Simulation summary

Task: estimate the r2SCAN+rVV10 result for a neutral tellurium vacancy defect (Vac_Te) (site 5 of 5) in Bi₃SbSTe₅ in P1 (relative to the pure elements, supercell of 30 atoms) (remark: doubtful: it includes the strain energy of another functional's geometry).
Answer: formation enthalpy 1.44 eV

Task: estimate the PET-OMat-S (machine-learned potential) result for a neutral tellurium antisite on the selenium site (Te_Se) (6-fold site) in GeBi₂Se₂Te₂ in R3m (relative to the pure elements, supercell of 28 atoms) (remark: doubtful: it includes the strain energy of another functional's geometry).
Answer: formation enthalpy 0.53 eV

Q: What does PET-OMAD-S (machine-learned potential) give for a neutral C-on-Ge antisite in Si2CGe in R3m (28-atom cell, from the pure elements)?
A: The formation enthalpy is -0.78 eV.

Task: estimate the vdW-DF result for a neutral tellurium vacancy defect (Vac_Te) in rhombohedral GeTe ((0001) biaxial strain ε = +1.6%, 32-atom cell, Ge-rich limit) (remark: doubtful: it includes the strain energy of another functional's geometry).
Answer: formation enthalpy 1.34 eV

Task: estimate the DFT (PBE) result for a neutral germanium vacancy defect (Vac_Ge) (site 1 of 2) in GeSi₂C₂Sn in P3m1 (relative to the pure elements, supercell of 48 atoms).
Answer: formation enthalpy -0.49 eV

Task: estimate the SevenNet-l3i5+D3(BJ) (machine-learned potential) result for a neutral nitrogen vacancy defect (Vac_N) (site 3 of 5) in In₃GaAlN₅ in R3m (relative to the pure elements, supercell of 30 atoms).
Answer: formation enthalpy 4.45 eV

Task: estimate the RPBE result for a neutral Si-on-Ge antisite in GeSi2N4 in P21/m (28-atom cell, from the pure elements) (remark: doubtful: it includes the strain energy of another functional's geometry).
Answer: formation enthalpy -2.84 eV

Task: estimate the SevenNet-0 (machine-learned potential) result for a neutral fluorine vacancy defect (Vac_F) in Sc₃C₂F in P3̄m1 (relative to the pure elements, supercell of 24 atoms).
Answer: formation enthalpy 5.39 eV

Task: estimate the DFT (PBE) result for a neutral tantalum vacancy defect (Vac_Ta) (site 2 of 3) in ordered TaAs₀.₇₅P₀.₂₅ in C2 (relative to the pure elements, supercell of 32 atoms).
Answer: formation enthalpy 3.10 eV

Q: What does DFT-LDA give for a neutral arsenic vacancy defect (Vac_As) in NaMnAs in P4/nmm (relative to the pure elements, supercell of 24 atoms) (remark: doubtful: it includes the strain energy of another functional's geometry)?
A: The formation enthalpy is 3.70 eV.

Task: estimate the PET-MAD-S 1.6 (machine-learned potential) result for a neutral nitrogen vacancy defect (Vac_N) (next to 1 Hf, 3 Ti and 2 Zr) in HfZrTi₂N₄ in I4̄m2 (relative to the pure elements, supercell of 32 atoms).
Answer: formation enthalpy 2.92 eV

Task: estimate the MACE-MPA-0 (machine-learned potential) result for a neutral gallium vacancy defect (Vac_Ga) in Au₂InGa₂ in P6₃/mmc (relative to the pure elements, supercell of 30 atoms).
Answer: formation enthalpy 0.89 eV